PBEsol gives a Ti dopant on a Sc site in perovskite LaScO3 (12.5% Ti doping) a unit-cell edge length a of 5.743 Å, a b-axis length of 8.004 Å, a c lattice constant of 5.635 Å, an average bond length at the dopant site (6 nearest neighbors) of 2.037 Å and a per-atom volume change ΔV/V0 of -0.871 %.
When LiNbO3 (R3c) is measured, the band gap is 4.0 eV (approximate). HSE06@PBE predicts that ferroelectric LiNbO3 (R3c) has a calculated band-gap energy of 5.45 eV.